DFT results

V5Mo4Rh (No. 123) was studied in MACE-MPA-0 (machine-learned potential) (remark: without LO-TO splitting), where its highest Γ-point phonon frequency equals 308 1/cm.
LaC8 (P6/mmm) was studied in PET-OMAD-S (machine-learned potential) (remark: without LO-TO splitting), where its highest Γ-point phonon frequency equals 1438 1/cm.
HfSn3S5Se3 (No. 6) was studied in PET-MAD-S 1.6+D3(BJ) (machine-learned potential) (remark: without LO-TO splitting), where its highest Γ-point phonon frequency equals 334 1/cm.
Within PBEsol, Ti2TaMn (No. 123) (remark: without LO-TO splitting) is found to have a highest Γ-point phonon frequency of 301 1/cm.
Within PET-OMAD-S (machine-learned potential), BaAu2SnSb (No. 119) (remark: without LO-TO splitting) is found to have a highest Γ-point phonon frequency of 131 1/cm.
Within PET-OMat-S (machine-learned potential), SrPt2GaGe (P4/nmm) (remark: without LO-TO splitting) is found to have a highest Γ-point phonon frequency of 201 1/cm.
RhTeBr (No. 156) was studied in LDA+SOC (remark: without LO-TO splitting), where its highest Γ-point phonon frequency equals 246 1/cm.
Within PET-OMat-S (machine-learned potential), Pd5Zn4Al (No. 123) (remark: without LO-TO splitting) is found to have a highest Γ-point phonon frequency of 275 1/cm.